{"compound": "Bi₃SbO₇", "space_group": "P-1, no. 2", "method": "r2SCAN with the gap of HSE06, with independent particles", "largest principal static electronic refractive index n(0)": 2.27, "WDD single-effective-oscillator energy Eo [eV]": 7.4}
{"compound": "PbTi₃O₇", "space_group": "P2₁/m, no. 11", "method": "r2SCAN with the gap of HSE06, with independent particles", "largest principal static electronic refractive index n(0)": 2.36, "WDD single-effective-oscillator energy Eo [eV]": 7.1}
{"compound": "Pb₂TiO(AsO₄)₂", "space_group": "C2/c, no. 15", "method": "r2SCAN with the gap of HSE06, with independent particles", "largest principal static electronic refractive index n(0)": 2.16, "WDD single-effective-oscillator energy Eo [eV]": 7.3}
{"compound": "Bi₄SnTe₇", "space_group": "P-3m1, no. 164", "method": "r2SCAN+rVV10 with the gap of HSE06, with independent particles", "largest principal static electronic refractive index n(0)": 5.35, "WDD single-effective-oscillator energy Eo [eV]": 2.0}
{"compound": "Ba₃SnO₅", "space_group": "I4/mcm, no. 140", "method": "r2SCAN with the gap of HSE06, with independent particles", "largest principal static electronic refractive index n(0)": 1.93, "WDD single-effective-oscillator energy Eo [eV]": 9.1}
{"compound": "NaSi₂N₃", "space_group": "Cmc2₁, no. 36", "method": "r2SCAN+rVV10 with the gap of HSE06, with independent particles", "largest principal static electronic refractive index n(0)": 1.96, "WDD single-effective-oscillator energy Eo [eV]": 10.3}
{"compound": "Ag₂Hg₃CdGa₂S₈", "space_group": "P1, no. 1", "method": "r2SCAN with the gap of HSE06, with independent particles", "largest principal static electronic refractive index n(0)": 2.55, "WDD single-effective-oscillator energy Eo [eV]": 4.5}
{"compound": "NaGaW₂O₈", "space_group": "C2/c, no. 15", "method": "r2SCAN with the gap of HSE06, with independent particles", "largest principal static electronic refractive index n(0)": 1.83, "WDD single-effective-oscillator energy Eo [eV]": 10.0}
{"compound": "Sc₂SnTe₄", "space_group": "Pnma, no. 62", "method": "r2SCAN+rVV10 with the gap of HSE06, with independent particles", "largest principal static electronic refractive index n(0)": 3.56, "WDD single-effective-oscillator energy Eo [eV]": 3.2}
{"compound": "Sr₃CaTi₄O₁₂", "space_group": "Im-3m, no. 229", "method": "r2SCAN with the gap of HSE06, with independent particles", "largest principal static electronic refractive index n(0)": 2.22, "WDD single-effective-oscillator energy Eo [eV]": 7.2}
{"compound": "Sc₂Ti₂O₇", "space_group": "C2/m, no. 12", "method": "r2SCAN with the gap of HSE06, with independent particles", "largest principal static electronic refractive index n(0)": 2.03, "WDD single-effective-oscillator energy Eo [eV]": 8.6}
{"compound": "anatase TiO₂", "space_group": "I4₁/amd, no. 141", "method": "r2SCAN with the gap of HSE06, with independent particles", "largest principal static electronic refractive index n(0)": 2.31, "WDD single-effective-oscillator energy Eo [eV]": 6.9}
{"compound": "LaWBO₆", "space_group": "P2₁, no. 4", "system": "gap: G0W0", "method": "r2SCAN with the gap of G0W0 from r2SCAN, with independent particles", "largest principal static electronic refractive index n(0)": 1.90, "WDD single-effective-oscillator energy Eo [eV]": 11.0}
{"compound": "Mg₄Te₃Se", "space_group": "P-4m2, no. 115", "method": "r2SCAN+rVV10 with the gap of HSE06, with independent particles", "largest principal static electronic refractive index n(0)": 2.24, "WDD single-effective-oscillator energy Eo [eV]": 6.0}
{"compound": "Sr₃Ga₂O₆", "space_group": "I4/mmm, no. 139", "method": "r2SCAN with the gap of HSE06, with independent particles", "largest principal static electronic refractive index n(0)": 1.90, "WDD single-effective-oscillator energy Eo [eV]": 8.8}
{"compound": "SnNb2O6", "space_group": "C2/c", "method": "r2SCAN with the gap of HSE06, with independent particles", "largest principal static electronic refractive index n(0)": 2.56, "WDD single-effective-oscillator energy Eo [eV]": 5.3}
{"compound": "thortveitite-type Sc₂Ge₂O₇", "method": "r2SCAN with the gap of HSE06, with independent particles", "largest principal static electronic refractive index n(0)": 1.84, "WDD single-effective-oscillator energy Eo [eV]": 10.6}
{"compound": "Ba3MgTa2O9", "space_group": "P-3m1", "method": "r2SCAN with the gap of HSE06, with independent particles", "largest principal static electronic refractive index n(0)": 2.04, "WDD single-effective-oscillator energy Eo [eV]": 9.5}
{"compound": "scheelite-type SrWO₄", "method": "r2SCAN with the gap of HSE06, with independent particles", "largest principal static electronic refractive index n(0)": 1.92, "WDD single-effective-oscillator energy Eo [eV]": 10.0}
{"compound": "SrBi2Nb2O9", "space_group": "I4/mmm", "method": "r2SCAN with the gap of HSE06, with independent particles", "largest principal static electronic refractive index n(0)": 2.32, "WDD single-effective-oscillator energy Eo [eV]": 7.5}
{"compound": "Zn2Sn3O8", "space_group": "P4332", "method": "r2SCAN with the gap of HSE06, with independent particles", "largest principal static electronic refractive index n(0)": 1.91, "WDD single-effective-oscillator energy Eo [eV]": 9.0}
{"compound": "PbSnO4", "space_group": "P3121", "method": "r2SCAN with the gap of HSE06, with independent particles", "largest principal static electronic refractive index n(0)": 2.09, "WDD single-effective-oscillator energy Eo [eV]": 5.3}
{"compound": "NaLa₅Mg₄W₄O₂₄", "space_group": "Cm, no. 8", "method": "r2SCAN with the gap of HSE06, with independent particles", "largest principal static electronic refractive index n(0)": 2.08, "WDD single-effective-oscillator energy Eo [eV]": 8.7}
{"compound": "pyrochlore Y2Ge2O7", "space_group": "Fd-3m", "method": "r2SCAN with the gap of HSE06, with independent particles", "largest principal static electronic refractive index n(0)": 1.95, "WDD single-effective-oscillator energy Eo [eV]": 11.0}